Computed values

## TiV2Ni4Pt3 [Cm]
r2SCAN results
E_form: -0.48 eV/atom

## rubidium hydrogen selenide [P4/nmm]
r2SCAN results
E_form: -0.80 eV/atom

## Cs2RbCoF6 [Fm-3m]
r2SCAN+U results
E_form: -2.75 eV/atom

## TlCu(SO4)(OH) [P2_1/m]
r2SCAN+rVV10 results
E_form: -1.25 eV/atom

## SrNi3Rh2Sb3 [Cmcm]
PBE results
E_form: -0.40 eV/atom

## Cu4MnS4 [I-42m]
r2SCAN results
E_form: -0.45 eV/atom

## YCmBr6 [Pn-3]
r2SCAN+rVV10 results
E_form: -2.01 eV/atom

## Co2TeSeBr2 [Pmm2]
r2SCAN+rVV10 results
E_form: -0.31 eV/atom

## KBiO2 [P3_121]
r2SCAN results
E_form: -1.38 eV/atom

## NiZnGe [Cmce]
r2SCAN results
E_form: -0.06 eV/atom

## Li3Fe2PdF12 [Cmm2]
r2SCAN+U results
E_form: -2.56 eV/atom

## LiV2O5 [P2_1/m]
r2SCAN+U results
E_form: -2.39 eV/atom

## TiCrP [Pnma]
r2SCAN results
E_form: -0.94 eV/atom

## Hg2ZrOF6 [Fd-3m]
r2SCAN results
E_form: -2.59 eV/atom

## ZrIn4 [Cmcm]
r2SCAN results
E_form: -0.20 eV/atom

## PbLuCuTe3 [Cmcm]
r2SCAN+rVV10 results
E_form: -0.80 eV/atom